{"compound": "triclinic K₂GeTe₃", "space_group": "P-1, No. 2", "method": "G₀W₀@r2SCAN (with r2SCAN's spin-orbit coupling added)", "calculated direct bandgap E_g,dir (G0W0 with SOC) [eV]": 2.10, "smallest vertical gap minus band gap by single-shot GW including spin-orbit effects [eV]": 0.27}
{"compound": "Li2HgSBr2", "space_group": "Cmc21", "method": "G₀W₀@r2SCAN (with r2SCAN's spin-orbit coupling added)", "calculated direct bandgap E_g,dir (G0W0 with SOC) [eV]": 5.57, "smallest vertical gap minus band gap by single-shot GW including spin-orbit effects [eV]": 0.08}
{"compound": "BN", "space_group": "P-6m2", "method": "G₀W₀@r2SCAN (without spin-orbit coupling, for such light atoms)", "calculated direct bandgap E_g,dir (G0W0 with SOC) [eV]": 6.70, "smallest vertical gap minus band gap by single-shot GW including spin-orbit effects [eV]": 0.61}
{"compound": "β-rubidium silanide", "method": "G₀W₀@r2SCAN (with r2SCAN's spin-orbit coupling added)", "calculated direct bandgap E_g,dir (G0W0 with SOC) [eV]": 4.13, "smallest vertical gap minus band gap by single-shot GW including spin-orbit effects [eV]": 0.28}
{"compound": "CdSiP2", "space_group": "I-42d", "method": "G₀W₀@r2SCAN (with r2SCAN's spin-orbit coupling added)", "calculated direct bandgap E_g,dir (G0W0 with SOC) [eV]": 2.15, "smallest vertical gap minus band gap by single-shot GW including spin-orbit effects [eV]": 0.00}
{"compound": "cubic TlAlO₂", "space_group": "Fd-3m, No. 227", "method": "G₀W₀@r2SCAN (with r2SCAN's spin-orbit coupling added)", "calculated direct bandgap E_g,dir (G0W0 with SOC) [eV]": 3.30, "smallest vertical gap minus band gap by single-shot GW including spin-orbit effects [eV]": 0.00}
{"compound": "rhombohedral HgPdF₆", "space_group": "R-3, No. 148", "method": "G₀W₀@r2SCAN (with r2SCAN's spin-orbit coupling added)", "calculated direct bandgap E_g,dir (G0W0 with SOC) [eV]": 4.22, "smallest vertical gap minus band gap by single-shot GW including spin-orbit effects [eV]": 0.04}
{"compound": "hexagonal lead(II) fluoride (PbF₂)", "space_group": "P6₃mc, No. 186", "method": "G₀W₀@r2SCAN (with r2SCAN's spin-orbit coupling added)", "calculated direct bandgap E_g,dir (G0W0 with SOC) [eV]": 6.72, "smallest vertical gap minus band gap by single-shot GW including spin-orbit effects [eV]": 0.41}
{"compound": "LuAlO3", "space_group": "R3c", "method": "G₀W₀@r2SCAN (with r2SCAN's spin-orbit coupling added)", "calculated direct bandgap E_g,dir (G0W0 with SOC) [eV]": 7.89, "smallest vertical gap minus band gap by single-shot GW including spin-orbit effects [eV]": 0.00}
{"compound": "CsCl-type thallium(I) chloride", "method": "G₀W₀@r2SCAN (with r2SCAN's spin-orbit coupling added)", "calculated direct bandgap E_g,dir (G0W0 with SOC) [eV]": 3.45, "smallest vertical gap minus band gap by single-shot GW including spin-orbit effects [eV]": 0.29}
{"compound": "rhombohedral K₅BiWO₄", "space_group": "R-3m, No. 166", "method": "G₀W₀@r2SCAN (with r2SCAN's spin-orbit coupling added)", "calculated direct bandgap E_g,dir (G0W0 with SOC) [eV]": 1.42, "smallest vertical gap minus band gap by single-shot GW including spin-orbit effects [eV]": 0.00}
{"compound": "cubic CsNa₂As", "space_group": "Fm-3m, No. 225", "method": "G₀W₀@r2SCAN (with r2SCAN's spin-orbit coupling added)", "calculated direct bandgap E_g,dir (G0W0 with SOC) [eV]": 1.73, "smallest vertical gap minus band gap by single-shot GW including spin-orbit effects [eV]": 0.00}
{"compound": "cubic K₂NbSbO₆", "space_group": "Fm-3m, No. 225", "method": "G₀W₀@r2SCAN (with r2SCAN's spin-orbit coupling added)", "calculated direct bandgap E_g,dir (G0W0 with SOC) [eV]": 4.53, "smallest vertical gap minus band gap by single-shot GW including spin-orbit effects [eV]": 0.05}
{"compound": "tetragonal SrBr₂F", "space_group": "I4/mmm, No. 139", "method": "G₀W₀@r2SCAN (with r2SCAN's spin-orbit coupling added)", "calculated direct bandgap E_g,dir (G0W0 with SOC) [eV]": 5.00, "smallest vertical gap minus band gap by single-shot GW including spin-orbit effects [eV]": 0.00}